Simulation summary

normal spinel MgIn₂O₄ by GGA-PBEsol → density 5.919 g/cm³, mean distance to the nearest neighbour 2.073 Å, lattice constant a 8.936 Å, mean distance from the In site to its 6 nearest neighbours 2.180 Å; vs experiment: a = 8.81 Å (spinel, inverse spinel)
KCuSeO₆ [P312], at p = 12 GPa by mBJ → hole mass (harmonic mean over directions) 3.810 m_e
fluorite SrCl₂, lattice fixed to that of BaCl₂ by GGA-PBE → mean electron mass 0.40 m_e
Na₂FeO₃ [Cmc2₁], (001) biaxial strain, ε_∥ = +1%, ε_⊥ = 0 by SevenNet-0 (machine-learned potential) → energy relative to the unstrained cell 0.999 meV/atom, mean in-plane stress, positive in tension 1.066 GPa
MoTa₂VO₈ [Cm], (001) in-plane biaxial strain of +1% by r2SCAN meta-GGA → density of states within about 0.4 eV of the Fermi level 0.234 states/eV per atom, spin polarisation near the Fermi level -4.47 %, largest spin moment on one atom 1.564 μB
ordered Zn₀.₅Hg₀.₅Te [R3m], (0001) in-plane biaxial strain of -1% by DFT-LDA → lowest optical phonon at the zone centre (negative if imaginary) 26.65 cm⁻¹
TiS₂ [P-3m1], (0001) in-plane biaxial strain of +1.2% by r2SCAN+rVV10 → lowest optical phonon at the zone centre (negative if imaginary) 140.7 cm⁻¹
MgZnO2 [R-3m] by GGA-PBEsol → volume 9.5 Å³/atom
Ru₃Ir [Pmm2] by PET-OMAD-S (machine-learned potential) → energy of formation -0.03 eV/atom
RuCoNiSi₆ [P3m1], under uniaxial strain of -0.75% in the [0001] direction by vdW-DF-C09 → density of states within about 0.2 eV of the Fermi level 0.376 states/eV per atom
CuAu-type In₀.₅Ga₀.₅As, (001) in-plane biaxial strain of -0.8% by DFT-LDA → volume 24.7 Å³/atom
TiTaAlC [P-6m2] by GGA-PBE → energy of formation -0.67 eV/atom